F interstitial in amorphous In-Ga-Zn-O (In:Ga:Zn = 10:1:1), fluoride site at q = -1, bond lengths F–Zn 2.05 Å, F–In 2.33 and 2.35 Å, Fermi level at the CBM, relative to ½F2 by HSE (remark: a learned potential made the glass; not checked against measurements; one site in one model) -> defect formation energy E^f[X^q] for q = -1 -2.57 eV